With OFR2, we obtain for the neutral oxygen interstitial (O_i) in Zr4N3 (space group I4/mmm) (35-atom cell) a density of states within about 0.4 eV of the Fermi level of 0.434 states/eV per atom.

Calculations on PtAu5Zn2 (space group Pm) (close pair) with PBEsol yield a density of states within about 0.4 eV of the Fermi level of 0.335 states/eV per atom.

Calculations on a cadmium-on-indium substitution (Cd_In) in MnRh2In (space group P4/mmm) (under -1% of biaxial strain in the (001) plane, 1 in 8) with PBEsol yield a density of states within about 0.4 eV of the Fermi level of 0.658 states/eV per atom, a spin polarisation near the Fermi level of 64.48 %, a net spin moment of the cell of 33.09 μB and a largest spin moment on one atom of 3.502 μB.

With optB88-vdW, we obtain for a strontium-on-barium substitution (Sr_Ba) in NaBaNb2O6 (space group P4/mmm) (25% Sr) a density of states within about 0.4 eV of the Fermi level of 0.183 states/eV per atom.